| Compound | Space group | Case | Functional | Remark | Result |
|---|---|---|---|---|---|
| NH3* → NH2* + H* on Ru(0001) precovered with 6.9 CH3/nm² | - | 1.02 nm² cell | rev-vdW-DF2 | not checked against measurements | reaction energy with each species adsorbed separately 0.21 eV |
| HfSiO4 (hafnium(IV) silicate) | I4_1/amd | Si on the Hf site neighboring Si on the Hf site (SiHf–SiHf), charge -1, spin 1/2, about C1 symmetry, nucleus: O with 2 Si at 1.66 to 1.67 Å and 1 Hf at 2.31 Å, 1.67 Å from the atom with the most spin | PBEsol on HSE06 geometries | this charge is never the stable one | ¹⁷O Fermi contact term -36.7 MHz; ¹⁷O dipolar hyperfine coupling T (A∥ = a_iso + 2T) -6.24 MHz; ¹⁷O quadrupolar coupling constant C_Q -4.51 MHz; ∫(ρ↑ − ρ↓) dV over the atom's Voronoi cell 0.038 electrons |
| α-cristobalite SiO2(101) with 4.9 OCH3 per nm² | - | surface O atom (bonded to H and Si; donating an H bond to N; 0.8 Å below the adsorbate-free surface's top heavy atom) beside reacted aniline (split into C7H9N (with CH3 from the slab, with no bond to the surface) and H (on O)), coverage 0.61 per nm² | PBEsol ΔSCF on r²SCAN+rVV10 geometries | its lab check passed, but had no case like this; other products may be lower | BE(O 1s) relative to E_vac of the surface prior to adsorption (single-line experimental calibration) 536.30 eV; O 1s core-level shift with respect to the substrate line -0.56 eV |
| isolated Co atom on Pt(111) precovered with 1/4 monolayer of S | - | - | transition-state theory on PBEsol with r²SCAN+rVV10's prefactor | not checked against measurements; the added element's arrangement is assumed | jump rate per path along the easiest diffusion direction at 25 °C 220 s⁻¹; jump rate per path along the easiest diffusion direction at 100 °C 25000 s⁻¹; jump rate per path along the easiest diffusion direction at 250 °C 5.4e+06 s⁻¹; jump rate per path along the easiest diffusion direction at 400 °C 1.1e+08 s⁻¹ |
| (0001) face of beta-Si3N4 bearing 6.0 NH2 and 6.0 NH species per square nanometre | - | C atom (in C9H24N3Zr; bonded to 3 H and C; one of 3 alike) of the adsorbed product of the step N-H* + Zr(NEtMe)4 → N-Zr(NEtMe)3* + HNEtMe, coverage 0.67 per nm² | HSE06 ΔSCF on r²SCAN+rVV10 geometries | not checked against measurements; the product may have lower forms | C 1s XPS binding-energy shift relative to C bonded to 3 H and C in gaseous tetrakis(ethylmethylamido)zirconium (TEMAZ) -1.23 eV |
| 4H-SiC | P63mc | B on C's site next to Si on C's site, in its lowest form at each charge | HSE06 | not checked against measurements | (0/−1) acceptor level above the valence band 1.48 eV; pressure coefficient of the (0/-1) charge transition level with respect to the valence band edge 10 meV/GPa; pressure coefficient of E_C − ε(0/-1) -7 meV/GPa |
| monoclinic HfO2 | P21/c | Ti on Hf's site next to interstitial N, net spin 1 μB at charge -2 and 0 μB at charge -3, in a metastable form at charge -2 | HSE06 | one charge is never the lowest (negative U); the same atoms are lower as another defect; the host also self-traps holes; such energies were too low in their lab check | E_em for hole capture at q = -3 (vertical, if radiative) 1.02 eV; optical ionization energy (vertical) for hole detrapping from charge -2 4.48 eV |
| Ti2AlC | P63/mmc | Zn migration by the vacancy mechanism, on Al's site, paired with a vacancy of Al | r²SCAN | this method missed its lab check | E_a for diffusion at constant c_v 0.81 eV |
| Pt(111)/w-AlN(0001)/Pt(111) capacitor in short circuit | - | 8 cation planes thick, fcc Pt strained to fit the film, abrupt single-domain model, with 1 N added for each outermost cation at its top interface | r²SCAN+rVV10 | not checked against measurements; an electrode reconstructed | difference in electron barrier height averaged over both contacts (upward minus downward polarisation) -0.92 eV; up-polarity energy with respect to down polarity -0.84 J/m2; top-electrode voltage at which both polarization states are equally stable (to first order) 0.32 V |
| aqueous cleavage of the Ge-Si bond of GeH2-Si on an edge of a ten-atom cage cut from silicon and capped with H, as on a (100) face, with Si elsewhere (a cluster model of SiGe) by F⁻ | - | 3 further explicit waters, etchant at 1 mol/L, direct path with no adduct | ωB97M-V/C-PCM//B3LYP-D4 | this method missed its lab check | free energy of the pre-reaction complex with respect to the isolated reactants at 25 °C 43.9 kJ mol⁻¹; Gibbs energy of the first transition state relative to the separated reactants (Ge-F forms, Ge-O forms and Ge-Si breaks, 25 °C) 145.7 kJ/mol; Gibbs energy with respect to the infinitely separated reactants of the intermediate with the bond cleaved and a new group attached to the centre at 25 °C 143.2 kJ mol⁻¹; Gibbs free energy of TS2 (Ge–F bond cleavage with H transfer) relative to the separated reactants at 25 °C 157.0 kJ mol⁻¹; ΔG of the product complex vs. separated reactants (25 °C) 76.2 kJ mol⁻¹ |
| monoclinic zirconium(IV) oxide | - | Si-for-Zr substitution neighboring a Si-for-Zr substitution (SiZr–SiZr), charge -1, spin 1/2, about C1 symmetry, nucleus: Zr with 7 O at 2.03 to 2.31 Å, 5.79 Å from the atom with the most spin | HSE06 | hardly checked against measurements for such a metal; this charge is never the stable one; much of the isotropic part may be the PAW potential's error; the isotropic part is numerically unsure by about 3 MHz; the orbital term is left out, and may be large; the isotropic part lacks core polarization | smallest-magnitude principal value of the ⁹¹Zr hyperfine tensor -7.87 MHz; zirconium-91 principal hyperfine coupling (intermediate in magnitude) -9.29 MHz; ⁹¹Zr principal hyperfine coupling constant of largest magnitude -9.85 MHz |
| monoclinic gallium sesquioxide | - | Ca-for-Ga substitution neighboring a Zn-for-Ga substitution (CaGa–ZnGa), charge -1, spin 1/2, on the Ga site with 4 O at a mean 1.84 Å and the Ga site with 6 O at a mean 2.00 Å, about C1 symmetry, nucleus: Zn with 4 O at 1.88 to 1.97 Å, part of the defect, 1.97 Å from the atom with the most spin | HSE06 | - | zinc-67 nuclear quadrupole coupling constant (NQCC) 28.4 MHz; quadrupolar asymmetry parameter η_Q 0.47; ∫(ρ↑ − ρ↓) dV over the atom's Voronoi cell 0.006 electrons; s-orbital spin population in the atom's PAW sphere -0.004 electrons; net p-electron spin within the atom's projector augmented-wave sphere -0.006 electrons; N_d↑ − N_d↓ in the atom's PAW sphere 0.015 electrons |